First-principles data

Crystal, Space group, Functional, Result
Cl5Cs2OW, I4mm, HSE06, volume 31.3 Å3/atom
AuBaMg, P4/nmm, optB86b-vdW, electronic density of states near the Fermi level (within about 0.2 eV) 0.747 states/eV per atom